PtSn4 in contact with zinc oxide (10-10) | r2SCAN with HSE06 band edges (remark: this method failed its lab check) | electron barrier: -0.09 eV | hole barrier: 2.59 eV
titanium disilicide (001) (Fddd) grown on cadmium sulfide (0001)A (P63mc) | r2SCAN+rVV10 (remark: this method failed a lab check: work of separation) | work of separation: 1.34 J/m²